{"formula": "hcp Ru(10-10) roughened by 0.25 monolayer of its own atoms on random lattice sites", "case": "mean of 2 samples, cut with its top layer 0.78 Å above the next, 92 Å² surface cell", "xc": "r2SCAN + Boltzmann transport", "remark": "this method missed its lab check", "surface diffuseness 1 − p (0 = fully specular)": 0.849, "(ρ_film − ρ0)·t/2 for a thick film with two identical surfaces, averaged over current directions [μΩ cm nm]": 5.74, "(ρ_film − ρ0)·t/2 for a thick film with two identical surfaces, j ∥ [12̄10] [μΩ cm nm]": 7.78, "(ρ_film − ρ0)·t/2 for a thick film with two identical surfaces, j ∥ [0001] [μΩ cm nm]": 3.70}
{"formula": "underdense amorphous InGaZnO₄ of density 5.24 g/cm³", "case": "O atom (bonded to 2 In and 1 Zn; 3.19 Å from the defect) at interstitial H (charge -1; as H on metal; nearest metals Ga at 1.5 Å, Zn at 2.7 Å, Ga at 2.8 Å, Ga at 3.0 Å and In at 3.0 Å)", "xc": "DFT-r2SCAN", "remark": "such values missed their lab check; a learned potential made the glass; usually not the lowest form at this charge", "electric quadrupole coupling constant C_Q of the O-17 nucleus [MHz]": 4.66, "asymmetry parameter of the nuclear quadrupole interaction": 0.45}
{"formula": "amorphous In-Ga-Zn oxide (In:Ga:Zn = 3:1:1)", "case": "O atom (neighbours In at 2.11 Å (which has 6 O), In at 2.13 Å (6 O), In at 2.19 Å (6 O), In at 2.37 Å (6 O)), defect-free, quenched sample 3, 1 eV broadening, energy scale calibrated to ZnO's measured peak", "xc": "r2SCAN with a full core hole", "remark": "such values missed their lab check; a learned potential made the glass", "leading-edge position of the O K-edge XAS at σ_abs = 0.25 Mb [eV]": 531.60, "O K-edge XAS centroid (528–548 eV) [eV]": 538.46, "O K-edge XANES peak energy (peak 1 of 4) [eV]": 533.4, "O K-edge XAS peak position (peak 2 of 4) [eV]": 537.6, "energy of the 3rd of 4 absorption maxima at the oxygen K edge [eV]": 541.3, "O K-edge XANES peak energy (peak 4 of 4) [eV]": 545.6}
{"formula": "ZrI₄ on clean Cu(111)", "case": "coverage 1.14 per nm², intact", "xc": "r2SCAN+rVV10", "net charge of the adsorbed species by Bader partitioning [e]": -0.11, "change in work function on adsorption (ΔΦ) [eV]": -0.55}
{"formula": "SiFCH₃/IrSi(011), Si-terminated, axes b < a < c", "xc": "rev-vdW-DF2", "net charge of the adsorbed species by Bader analysis [e]": 0.80, "work function shift on adsorption at 1 adsorbate per 1.57 nm² [eV]": -0.12, "upper end of the adsorbate's harmonic vibrational spectrum [cm^-1]": 3021}
{"formula": "Σ25 (430)[001] symmetric tilt grain boundary in CsCl-type IrAl", "xc": "r2SCAN + Landauer transport", "remark": "this method missed its lab check on pure metals' clean boundaries; a lower structure may exist; may not be converged", "resistance-area product [fΩ m²]": 4.95, "average probability of electron reflection [%]": 60.5, "area-normalised Landauer conductance, G/A [×10¹⁵ S/m²]": 0.1224}
{"formula": "CH₂NH₂* → CHNH₂* + H* on the Si-terminated NiSi₂(111) surface", "xc": "harmonic transition-state theory on r2SCAN+rVV10//rev-vdW-DF2", "remark": "the same calculation in rev-vdW-DF2 missed its lab check on barriers", "log10(k1/s⁻¹), forward step, T = 200 °C": -0.6, "log10(k1/s⁻¹), forward step, T = 300 °C": 1.7, "log10(k1/s⁻¹), forward step, T = 400 °C": 3.4, "log10 of the reverse reaction rate per site in s⁻¹ at unit coverages and 300 °C": 6.1}
{"formula": "5-coordinated surface site of ScF₃ (100)", "case": "ligand transfer F* + HCl → Cl* + HF, which hands Cl to a top Sc atom (originally bonded to 5 F), 1.62 nm² cell", "xc": "rev-vdW-DF2//r2SCAN+rVV10", "remark": "not checked against measurements", "ΔE_rxn (separated reactants → separated products) [eV]": 0.13, "energy change from the separated reactants to the products as adsorbed, desorption not included [eV]": -0.34, "product desorption energy [eV]": 0.47}
{"formula": "hydroxylated monoclinic ZrO2(-111), with 4.5 bridging OH per nm²", "case": "reaction [C2H3O2]* + Ru(tmm)(CO)3 → [C2H3O2]Ru(tmm)(CO)2* + CO (Ru(tmm)(CO)3 = tricarbonyl(trimethylenemethane)ruthenium) at a full inhibitor layer of acetic acid (bound by AcOH + OH* → C2H3O2* + H2O; 4.5 per nm²), less one molecule per cell,, 1.33 nm² cell", "xc": "HSE06-D3(BJ)//r2SCAN+rVV10", "remark": "not checked against measurements; an unconfirmed saddle", "transition-state energy relative to the separated reactants [eV]": 1.14, "Ea from the adsorbed state [eV]": 2.15}
{"formula": "a-Si₃N₄ with an areal density of 4.3 per nm² for NH₂ and 4.3 per nm² for NH", "case": "HfCl4 adsorbed on a full inhibitor layer of dichlorodimethylsilane (bound by SiMe2Cl2 + H* → SiC2H6Cl* + HCl; 2.6 per nm²), less one molecule per cell,, 1.16 nm² cell, gas at 10 Pa", "xc": "transition-state theory on r2SCAN+rVV10", "remark": "not checked against measurements; one patch of a glass that a learned potential made; the slab has a lower form; with estimated vibrations", "log10(θ) at adsorption-desorption equilibrium for the intact molecule, 250 °C, reactions ignored": 0.0}
{"formula": "As substituting for Si at the (211) twin boundary in C11b WSi₂", "case": "substituting on the most compressed Si site, one solute atom per 0.85 nm²", "xc": "DFT-r2SCAN", "remark": "not checked against measurements", "segregation energy from substitutional solution in the WSi₂ bulk (negative when the solute is bound) [eV]": -0.03}
{"formula": "reaction MoCp(CO)2(NO)* + O* → MoCp(CO)(NO)* + CO2* on Mo(111)", "xc": "harmonic transition-state theory on r2SCAN+rVV10//rev-vdW-DF2", "remark": "the same calculation in rev-vdW-DF2 missed its lab check on barriers; a much lower path may exist; only an estimate, as no saddle converged", "log10 of the site-normalized forward rate constant in s⁻¹ at unit coverages, 200 °C": -17.4, "log10 of the site-normalized forward rate constant in s⁻¹ at unit coverages, 300 °C": -12.2, "log10 of the site-normalized forward rate constant in s⁻¹ at unit coverages, 400 °C": -8.5, "log10 of the reverse reaction rate per site in s⁻¹ at unit coverages and 300 °C": -8.5}
{"formula": "TiN(001)/m-ZrO₂(010)/TiN(001) stack with 5.5 extra O atoms per nm²", "case": "Zr atom (bonded to 6 O at 2.05 to 2.15 Å; 3.5 Å from the defect's centre; 3.4 Å into the monoclinic ZrO2(010) from the electrode's outer plane) at La on Zr's site (2.8 Å into the monoclinic ZrO2(010) from the electrode's outer plane) in a stack", "xc": "DFT-r2SCAN", "remark": "one small model of the interface; includes a wider rearrangement of the stack", "Zr Bader charge (ground state) [e]": 2.67, "electron gain on the core-hole atom in bands within about 1 eV of the Fermi level": 0.48}
{"formula": "the Zr vacancy on Al-terminated L12 Al3Zr(110)", "case": "ideal cut, lowest-energy termination", "xc": "DFT-r2SCAN", "remark": "this method missed its lab check on pure metals' adatoms; a lower path may exist", "migration energy Em for motion along [001] [eV]": 2.93, "diffusion activation energy Q = E_f + Em along [001], stoichiometric crystal at 300 °C [eV]": 4.32}
{"formula": "adsorbed MoF₆ on silicon-terminated MoSi₂(101̄1) (hexagonal polymorph)", "xc": "r2SCAN+rVV10//rev-vdW-DF2", "remark": "the same calculation in rev-vdW-DF2 missed its lab check; the surface itself rearranges", "adsorption energy E_ads (negative = bound) [eV]": -2.67, "E_form (ref. Mo(s), HF(g), H₂(g)) [eV]": -4.21}
{"formula": "Ta (tantalum metal)", "sg": "Im3̄m, No. 229", "case": "substitutional beryllium", "xc": "r2SCAN + defect scattering theory", "dρ_0/dc (c → 0) [μΩ cm per at.%]": 5.15}
{"formula": "the reaction Al(CH3CH(CH2)CH3)2(acac)* → Al(CH3CH(CH2)CH3)(acac)* + CH3CH(CH2)CH3* on Al/Co-terminated CoAl(110)", "case": "acac: acetylacetonate", "xc": "harmonic transition-state theory on r2SCAN+rVV10//rev-vdW-DF2", "remark": "the same calculation in rev-vdW-DF2 missed its lab check on barriers; the program warned about an electronic state; an earlier saddle may be higher; the slab's lower magnetic state isn't used", "log10(k1/s⁻¹), forward step, T = 200 °C": 5.3, "log10(k1/s⁻¹), forward step, T = 300 °C": 6.6, "log10(k1/s⁻¹), forward step, T = 400 °C": 7.5, "log10 of the reverse reaction rate per site in s⁻¹ at unit coverages and 300 °C": -2.0, "log10 of the reactive sticking coefficient at 300 °C": 0.0}
{"formula": "gaseous ScCl3(OMe2)", "case": "name: trichloro(dimethyl ether)scandium", "xc": "B2GP-PLYP-D3(BJ)//ωB97X-D3(BJ)", "remark": "not checked against measurements", "VIE [eV]": 10.91, "AIE [eV]": 9.94, "adiabatic electron affinity (EA_a) [eV]": 0.43, "anion vertical detachment energy [eV]": 1.21}
{"formula": "aqueous oxidation of the Si-H bond of Si-H on the dimer of a nine-atom cage cut from Si(100) and capped with H (a cluster model of silicon) by peracetic acid", "case": "3 further explicit waters, etchant at 1 mol/L, one-step oxidation", "xc": "ωB97M-V/SMD//B3LYP-D4", "remark": "this method missed its lab check; the change with temperature is unreliable; B3LYP-D4 and ωB97M-V disagree, so the saddle may be misplaced; probably too high, as this functional overestimates saddles with a long O-O bond", "maximum Gibbs energy rise from the reactants or any minimum to a later transition state at 80 °C [kJ mol⁻¹]": 149.7, "base-10 logarithm of the per-bond Eyring rate in s⁻¹ at 80 °C and an etchant concentration of 1 mol L⁻¹": -9.3}
{"formula": "wurtzite zinc(II) oxide", "sg": "P6₃mc, No. 186", "case": "nitrogen at an interstitial site, net spin 2 μB at charge +1 and 1 μB at charge 0", "xc": "HISS", "remark": "such barriers missed their lab check, and real ones can be far lower", "Eb,n (classical, CC diagram, q = +1 before capture) [eV]": 0.02, "Marcus barrier for electron capture in charge state +1 [eV]": 0.02, "height of the crossing point above the initial-state minimum in the configuration coordinate diagram, hole capture at q = 0 [eV]": 0.39, "activation barrier for capture of a hole at charge 0, Marcus model [eV]": 0.25}
{"formula": "a-In–Ga–Zn–O with cation ratio In:Ga:Zn = 5:1:3", "case": "In atom (bonded to 6 O; 3.68 Å from the defect) at an O vacancy holding one H (charge +1; as H on metal; the missing O was bonded to 1 Ga and 2 Zn; nearest metals Ga at 1.8 Å, Zn at 2.0 Å, Zn at 2.3 Å, Zn at 2.9 Å and Zn at 3.2 Å)", "xc": "DFT-r2SCAN", "remark": "not checked against measurements; a learned potential made the glass; without the cell's charged background, about 0.2 eV higher per unit of positive charge; with the core hole its sign may differ", "In 1s XPS binding energy shift (initial-state approximation) referenced to the mean of all In sites in the defect-free film [eV]": 0.00, "initial-state In 1s core-level binding energy shift relative to the same atom in the defect-free structure [eV]": 0.08}
{"formula": "the aqueous conversion of [Ca(C2H4NO2)(H2O)5]⁺ (pentagonal bipyramidal, singlet, ligand bound by 2 carboxyl O) to [Ca(C2H4NO2)(H2O)5]⁺ (pentagonal bipyramidal, singlet, ligand bound by 1 amine N and 1 carboxyl O)", "case": "ligand, in any protonation state: glycinate", "xc": "LC-ωPBE-D3(BJ)/SMD//B3LYP-D4 with no outer waters", "remark": "not checked against measurements", "Gibbs energy change under standard-state conditions at 25 °C [kJ mol⁻¹]": -3.7}
{"formula": "fourth transition state in the aqueous cleavage of the Si-O bond of SiF3-OSi(OSiH3)3 (a cluster model of SiO2) by HF", "case": "3 further explicit waters, etchant at 1 mol/L, associative path; at this point: Si-O breaks and H transfer", "xc": "ωB97M-V/SMD//B3LYP-D4", "Si-O WBO (bond to leaving group)": 0.04, "IAO charge on the central Si atom [e]": 2.07, "intrinsic atomic orbital (IAO) charge of the departing oxygen [e]": -0.90}
{"formula": "amorphous HfO2 with 6.7 OH per nm²", "case": "surface Hf atom (bonded to 6 O, and to N of the adsorbate; 3.0 Å below the adsorbate-free surface's top heavy atom) beside reacted Zr(NMe2)4 (turned into C8H25N4Zr (with H from the slab, on Hf and O)), coverage 0.84 per nm²", "xc": "r2SCAN ΔSCF on r2SCAN+rVV10 geometries", "remark": "its lab check passed, but had no case like this; one small patch, and a learned potential made the glass; its calibration, in a metal, may not carry over; other products may be lower; less sure for a transition metal in a compound", "Hf 4f7/2 binding energy (referenced to the vacuum level of the adsorbate-free surface, calibrated to one measured line) [eV]": 20.89}
{"formula": "gaseous RhCp(CO)(PF3)⁺", "case": "doublet, cation of: carbonyl(cyclopentadienyl)(trifluorophosphine)rhodium", "xc": "ωB97X-D3(BJ)", "sum of Hirshfeld spin populations on C and O of the carbonyl ligand": 0.06, "Hirshfeld spin population on the trifluorophosphine ligand": 0.05}
{"formula": "loss of a neutral Os atom from gaseous OsBr⁺ to give Br⁺", "xc": "ωB97M-V//ωB97X-D3(BJ)", "remark": "not checked against measurements; includes a large, rough spin-orbit shift", "dissociation energy D_0 [eV]": 6.13}
{"formula": "a shorted capacitor of polar (Pca21) Hf0.5Zr0.5O2 (001) between CoSi2(110) electrodes", "case": "8 cation planes thick, ordered alloy, fluorite-type CoSi2 strained to fit the film, abrupt single-domain model, polarization counted from cubic fluorite, at the interface that the polarization points away from", "xc": "r2SCAN+rVV10", "remark": "not checked against measurements", "areal density of Zr(film)–Co(electrode) contacts [per nm²]": 5.0, "min. contact length (film Zr to electrode Co) [Å]": 2.56, "average Zr(film)–Co(electrode) bond length [Å]": 2.98, "areal density of Hf(film)–Si(electrode) contacts [per nm²]": 3.8, "min. contact length (film Hf to electrode Si) [Å]": 2.80, "average Hf(film)–Si(electrode) bond length [Å]": 3.03}
{"formula": "the reaction BHN(C(CH3)(NCH3))(CH3)* → BN(C(CH3)(NCH3))(CH3)* + H* on Ir(111)", "xc": "RPBE//rev-vdW-DF2", "forward barrier Ea,fwd, referenced to the adsorbed reactant [eV]": 0.00}
{"formula": "transition state in the aqueous cleavage of the Al-O bond of Al(OH)2(H2O)-OAl(OH)2(H2O) (a cluster model of Al2O3) by water", "case": "3 further explicit waters, in pure water, hydrolysis; at this point: Al-O breaks", "xc": "B3LYP-D4/C-PCM", "distance between the central Al and the leaving O [Å]": 2.747, "imag. freq. (abs. value) [cm^-1]": 112}
{"formula": "amorphous SiO₂ surface bearing 4.1 OH groups per nm²", "case": "reaction EtOH → OEt* + H* (by O-H scission, opening one of the surface's Si-O bonds; EtOH = ethanol), 1.45 nm² cell", "xc": "r2SCAN+rVV10", "remark": "this method missed its lab check on barriers; a lower path may exist; one patch of a glass that a learned potential made; the slab has a lower form", "Ea from the adsorbed state [eV]": 1.39, "transition-state energy relative to the separated reactants [eV]": 0.39}
{"formula": "silicon vacancy near the interface between SiO₂ and Si(001) in model 3", "case": "3.4 Å into the Si from interface 1", "xc": "TASK", "remark": "one site in one model; one charge is only metastable; includes a wider rearrangement of the stack; the same calculation in HSE06 missed its lab check", "ε(-1/-2) − E_VBM, Si [eV]": 1.17}
{"formula": "H-adsorbed Al(111) (θ = 14.5 H/nm², initially adsorbate-free surface)", "case": "0.83 nm² cell", "xc": "r2SCAN+rVV10", "remark": "a rebuilt layer, which a real surface needn't reach; from a provisional projection", "mean ICOHP of the intact Al–Al back bonds before modification, for surface Al bonded to 2 H of the added atoms [eV]": -1.94, "ICOHP_avg,after of retained Al–Al back bonds for surface Al coordinated by 2 added H [eV]": -1.75}